Simulation summary

PET-OMAD-S (machine-learned potential) predicts that ordered AgAl0.5In0.5Te2 [I-4, #82] has a transverse speed of sound in a polycrystal of 1.676 km/s and an elastic Debye temperature of 177.2 K.
PET-OMAD-S (machine-learned potential) predicts that ordered Mg2Sn0.5Si0.5 [P4/mmm, #123] has a transverse speed of sound in a polycrystal of 3.163 km/s and an elastic Debye temperature of 366.1 K. Experiment gives Mg2Sn0.5Si0.5 (alloy, Fm-3m) a Debye temperature of 262 K (polycrystal, calorimetric, Sb-doped; from T3 term counting one oscillator per formula unit, low-temperature heat capacity).
GGA-PBEsol predicts that Li3AgCl4 [Pm-3m, #221] has a transverse speed of sound in a polycrystal of 2.327 km/s and an elastic Debye temperature of 296.0 K.
PET-OMAD-S (machine-learned potential) predicts that ordered Hf0.75Ti0.25NiSn [P-43m, #215] has a transverse speed of sound in a polycrystal of 2.645 km/s and an elastic Debye temperature of 333.8 K.
PET-OMAD-S (machine-learned potential) predicts that Sc3TiN4 [Pm-3m, #221] has a transverse speed of sound in a polycrystal of 6.295 km/s and an elastic Debye temperature of 941.3 K.
GGA-PBEsol predicts that rutile GeO2 [P42/mnm] (+0.5% biaxial strain in the (001) plane) has a transverse speed of sound in a polycrystal of 4.604 km/s and an elastic Debye temperature of 718.7 K. Experimentally, unstrained GeO2 (rutile, P42/mnm) has a transverse speed of sound of 4.9 km/s (298 K). Experimentally, unstrained GeO2 (tetragonal, P42/mnm) has a Debye temperature of 870 K.
GGA-PBEsol gives GaBAs2 [P-4m2, #115] a transverse speed of sound in a polycrystal of 3.538 km/s and an elastic Debye temperature of 446.0 K.
GGA-PBEsol predicts that Cu3Sc2GaO6 [C2/m, #12] has a transverse speed of sound in a polycrystal of 3.062 km/s and an elastic Debye temperature of 447.3 K.
GGA-PBEsol predicts that ordered CdSe0.5S0.5 [Cm, #8] has a transverse speed of sound in a polycrystal of 1.737 km/s and an elastic Debye temperature of 195.6 K.
GGA-PBEsol gives InGaP2 [P3m1] a transverse speed of sound in a polycrystal of 2.954 km/s and an elastic Debye temperature of 345.8 K.
Stillinger-Weber (force field) gives ordered Zn0.25Cd0.75Se [Cm, #8] a transverse speed of sound in a polycrystal of 2.364 km/s and an elastic Debye temperature of 263.1 K.
PET-OMAD-S (machine-learned potential) predicts that Rb2IBr [P4/mmm] has a transverse speed of sound in a polycrystal of 1.298 km/s and an elastic Debye temperature of 121.6 K.